Simulation summary

According to DFT-r2SCAN, Lu3 O8 Y1 [Cm, no. 8] (remark: without LO-TO splitting) has a top zone-centre optical mode of 916 cm⁻¹.
According to HISS, Br1 Ca1 Cs1 I3 Rb1 [Imm2, no. 44] (remark: without LO-TO splitting) has a top zone-centre optical mode of 215 cm⁻¹.
According to DFT (LDA), Al1 As1 Ga2 P2 [I$\bar{4}$m2, no. 119] (remark: without LO-TO splitting) has a top zone-centre optical mode of 436 cm⁻¹.
According to HSE06+BSE, O8 Si1 Sn6 [F$\bar{4}$3m, no. 216] has a median energy of optical excitations of 5.005 eV.